Computed values

Calculations on LiHCO₃ (No. 9) with DFT-HSE06 yield a calculated Eg of 7.4 eV. Calculations on RhBi₂S₄Br (No. 12) with DFT-HSE06 yield a calculated Eg of 1.4 eV. With DFT-r2SCAN, we obtain for FeCa₂LiN₂ (No. 136) a V/N of 16 Å3/atom. Calculations on Al₆NiCo (No. 26) with DFT-r2SCAN yield a density ρ of 4.08 g cm⁻³, an energy relative to the most stable decomposition products of 18 meV atom⁻¹, a cohesive energy (E_coh) of 4.24 eV atom⁻¹ and a density of states at the Fermi level of 0.36 per eV per atom. Calculations on AuNaSe (No. 70) with DFT-HSE06 yield a calculated Eg (direct) of 3.06 eV. With DFT-r2SCAN, we obtain for BiPd₂LaSb (No. 129) an enthalpy of formation of -0.9 eV atom⁻¹. With DFT-r2SCAN, we obtain for Mn₅Cr₃As₈ (No. 12) a density ρ of 6.18 g cm⁻³, an energy relative to the most stable decomposition products of 3 meV atom⁻¹, a cohesive energy (E_coh) of 3.53 eV atom⁻¹ and a density of states at the Fermi level of 0.40 per eV per atom. With DD-r²SCANH with spin-orbit coupling, we obtain for Rb2LiAsO4 (Cmc21) a calculated Eg of 8.1 eV. With r²SCAN+rVV10, we obtain for ReF₄ (No. 13) a density ρ of 6.37 g cm⁻³, an energy relative to the most stable decomposition products of 79 meV atom⁻¹ and a cohesive energy (E_coh) of 4.44 eV atom⁻¹. When ReF4 (phase not stated) is measured, the density is 7.49 g/cm³. Calculations on orthorhombic perovskite NaSbO₃ with r²SCAN+rVV10 yield a density ρ of 5.72 g cm⁻³, an energy relative to the most stable decomposition products of 35 meV atom⁻¹ and a cohesive energy (E_coh) of 4.30 eV atom⁻¹. Experimentally, NaSbO3 (brizziite, R-3) has a density of 4.95 g/cm³ (calculated from X-ray cell). With DFT-PBE, we obtain for Mg₂P₃O₆F₇ (No. 155) a V/N of 24 Å3/atom. With DFT-r2SCAN, we obtain for Be₃Cr₂Si (No. 194) a highest magnetic moment on any atom of 2.21 μB, a magnetization of 0.00 T, a magnitude of the spin polarisation of the Fermi-level density of states of 0.0 % and an energy gain of the FM state over the most stable alternative spin configuration of -69 meV per magnetic atom. With DFT-r2SCAN, we obtain for MgTl₂O₄ (No. 227) an enthalpy of formation of -1.3 eV atom⁻¹. With DD-r²SCANH with spin-orbit coupling, we obtain for NbSBr (No. 160) a calculated Eg of 1.1 eV. With PBE+U, we obtain for CrSrF₄ (No. 140) a static εr of 7. With DFT-PBEsol, we obtain for Au₂HoSi₂ (No. 139) an enthalpy of formation of -0.6 eV atom⁻¹.